Calculated properties

We ran r2SCAN+rVV10 on RbKBeI4 in P21/m and found that its m*_DOS (electrons) is 0.40 m0, its electron effective density of states (Nc) at 300 K is 6.3e+18 cm⁻³, its gap to the next-higher conduction band is 0.27 eV, its effective mass of a hole (m*_h) is 1.3 m0, its hole DOS effective mass is 3.6 m0 and its VB effective density of states at 300 K is 1.7e+20 cm⁻³.
When monoclinic BeLiCsBr4 in P21/m is calculated with r2SCAN+rVV10, the m*_DOS (electrons) is 0.34 m0, the electron effective density of states (Nc) at 300 K is 5e+18 cm⁻³, the gap to the next-higher conduction band is 0.66 eV, the effective mass of a hole (m*_h) is 1.5 m0, the hole DOS effective mass is 3.9 m0 and the VB effective density of states at 300 K is 1.9e+20 cm⁻³.
We ran r2SCAN+rVV10 on KAlBr6 in P1 and found that its m*_DOS (electrons) is 8.1 m0, its electron effective density of states (Nc) at 300 K is 5.8e+20 cm⁻³, its gap to the next-higher conduction band is 2.65 eV, its effective mass of a hole (m*_h) is 6.3 m0, its hole DOS effective mass is 9.3 m0 and its VB effective density of states at 300 K is 7.1e+20 cm⁻³.
We ran r2SCAN on LiZnAcF6 in P312 and found that its m*_DOS (electrons) is 0.51 m0, its electron effective density of states (Nc) at 300 K is 9.3e+18 cm⁻³, its gap to the next-higher conduction band is 2.11 eV, its effective mass of a hole (m*_h) is 10 m0, its hole DOS effective mass is 22 m0 and its VB effective density of states at 300 K is 2.7e+21 cm⁻³.
We ran r2SCAN+U+rVV10 on Na2BaMnI6 in R3 and found that its m*_DOS (electrons) is 4.5 m0, its electron effective density of states (Nc) at 300 K is 2.4e+20 cm⁻³, its energy separation to the next conduction band of the same spin is 0.07 eV, its effective mass of a hole (m*_h) is 11 m0, its hole DOS effective mass is 13 m0 and its VB effective density of states at 300 K is 1.2e+21 cm⁻³.
When orthorhombic InK2I3 in Immm is calculated with r2SCAN+rVV10, the m*_DOS (electrons) is 2.0 m0, the electron effective density of states (Nc) at 300 K is 7.2e+19 cm⁻³, the gap to the next-higher conduction band is 0.07 eV, the effective mass of a hole (m*_h) is 0.73 m0, the hole DOS effective mass is 4.2 m0 and the VB effective density of states at 300 K is 2.2e+20 cm⁻³.
When monoclinic Ta3LaO9 in C2/m is calculated with r2SCAN, the m*_DOS (electrons) is 1.3 m0, the electron effective density of states (Nc) at 300 K is 3.9e+19 cm⁻³, the gap to the next-higher conduction band is 0.00 eV, the effective mass of a hole (m*_h) is 2.7 m0, the hole DOS effective mass is 4.8 m0 and the VB effective density of states at 300 K is 2.7e+20 cm⁻³.
We ran r2SCAN on monoclinic CaAg2Se2O6 in C2/m and found that its m*_DOS (electrons) is 0.80 m0, its electron effective density of states (Nc) at 300 K is 1.8e+19 cm⁻³, its gap to the next-higher conduction band is 2.26 eV, its effective mass of a hole (m*_h) is 2.1 m0, its hole DOS effective mass is 3.1 m0 and its VB effective density of states at 300 K is 1.4e+20 cm⁻³.
When monoclinic Ag3CeF7 in Cm is calculated with r2SCAN, the m*_DOS (electrons) is 48 m0, the electron effective density of states (Nc) at 300 K is 8.4e+21 cm⁻³, the gap to the next-higher conduction band is 0.09 eV, the effective mass of a hole (m*_h) is 12 m0, the hole DOS effective mass is 16 m0 and the VB effective density of states at 300 K is 1.6e+21 cm⁻³.
We ran r2SCAN+rVV10 on C4H4O6Pb in P212121 and found that its m*_DOS (electrons) is 2.6 m0, its electron effective density of states (Nc) at 300 K is 1.1e+20 cm⁻³, its gap to the next-higher conduction band is 0.03 eV, its effective mass of a hole (m*_h) is 3.8 m0, its hole DOS effective mass is 6.7 m0 and its VB effective density of states at 300 K is 4.3e+20 cm⁻³.
When CaNbO3 in P-1 is calculated with r2SCAN, the m*_DOS (electrons) is 3.4 m0, the electron effective density of states (Nc) at 300 K is 1.5e+20 cm⁻³, the gap to the next-higher conduction band is 0.71 eV, the effective mass of a hole (m*_h) is 2.6 m0, the hole DOS effective mass is 4.5 m0 and the VB effective density of states at 300 K is 2.4e+20 cm⁻³.
We ran r2SCAN on monoclinic Sr(OH)Br (strontium hydroxide bromide) in C2/m and found that its m*_DOS (electrons) is 0.38 m0, its electron effective density of states (Nc) at 300 K is 5.8e+18 cm⁻³, its gap to the next-higher conduction band is 1.91 eV, its effective mass of a hole (m*_h) is 2.6 m0, its hole DOS effective mass is 4.2 m0 and its VB effective density of states at 300 K is 2.2e+20 cm⁻³.
We ran r2SCAN+rVV10 on Mo3S7Cl4 in P21/c and found that its m*_DOS (electrons) is 3.9 m0, its electron effective density of states (Nc) at 300 K is 1.9e+20 cm⁻³, its gap to the next-higher conduction band is 0.00 eV, its effective mass of a hole (m*_h) is 20 m0, its hole DOS effective mass is 14 m0 and its VB effective density of states at 300 K is 1.3e+21 cm⁻³.
We ran r2SCAN+rVV10 on orthorhombic ZnCd2Se2S in Cmc21 and found that its m*_DOS (electrons) is 0.13 m0, its electron effective density of states (Nc) at 300 K is 1.2e+18 cm⁻³, its gap to the next-higher conduction band is 1.18 eV, its effective mass of a hole (m*_h) is 0.89 m0, its hole DOS effective mass is 1.1 m0 and its VB effective density of states at 300 K is 2.8e+19 cm⁻³.
When monoclinic ZnLi2F4 in C2/m is calculated with r2SCAN, the m*_DOS (electrons) is 0.67 m0, the electron effective density of states (Nc) at 300 K is 1.4e+19 cm⁻³, the gap to the next-higher conduction band is 4.45 eV, the effective mass of a hole (m*_h) is 4.2 m0, the hole DOS effective mass is 13 m0 and the VB effective density of states at 300 K is 1.2e+21 cm⁻³.
We ran r2SCAN+rVV10 on rhombohedral NpSc3Cs3S8 in R-3m and found that its m*_DOS (electrons) is 7.0 m0, its electron effective density of states (Nc) at 300 K is 4.6e+20 cm⁻³, its energy separation to the next conduction band of the same spin is 0.05 eV, its effective mass of a hole (m*_h) is 9.5 m0, its hole DOS effective mass is 8.1 m0 and its VB effective density of states at 300 K is 5.7e+20 cm⁻³.